Formula	Space group	Case	Theory	Remark	Electron affinity [eV]
orthorhombic MgSnO$_{2}$	Pmm2	sheet, layer count 2	DFT-LDA	doubtful	2.53